Crystal; Case; Functional; Remark; NQCC C_Q for ¹⁷O [MHz]
amorphous InGaZnO4; "O atom (bonded to 2 In, 1 Ga and 1 Zn; 2.61 Å from the defect) at an O vacancy holding one H (charge +1; as H on metal; the missing O was bonded to 1 In, 2 Ga and 1 Zn; nearest metals Ga at 1.9 Å, Zn at 2.1 Å, In at 2.3 Å, Ga at 2.5 Å and Ga at 2.9 Å)"; LAK on r2SCAN geometries; "such values missed their lab check; a learned potential made the glass"; 5.41